Calculated properties

[DFT-r2SCAN] dhcp La (P63/mmc): G-modulus = 12 GPa, E-modulus = 31 GPa [experimental value: shear modulus = 14.9 GPa (dhcp), Young's modulus = 36.6 GPa (dhcp, 300 K)]
[r2SCAN+U+rVV10] orthorhombic FeZrF7 (Immm): density = 4.11 g/cc, energy above the convex hull of competing phases = 15 meV/atom
[DFT-r2SCAN] monoclinic Mg2ZrB4O10 (Pc): net magnetization = 0.00 μB per atom
[DFT-r2SCAN] orthorhombic Ti4BN2 (Cmcm): E_form = -1.44 eV/atom
[DFT-r2SCAN] orthorhombic LiAlH4 (Pnma): E_form = -0.17 eV/atom [experimental value: LiAlH4 (P21/c): formation enthalpy = -116.3 kJ/mol (298.15 K)]
[r2SCAN+U] monoclinic RuV2O6 (Pc) (remark: the magnetic order is undecided): net magnetization = 0.22 μB per atom
[DFT-HSE06] Be2PN3 (Cmc21): calculated smallest direct band-gap energy Eg,dir = 6.48 eV
[DFT-r2SCAN] hexagonal Y5B (P63/mmc) (remark: the magnetic order is undecided): net magnetization = 0.16 μB per atom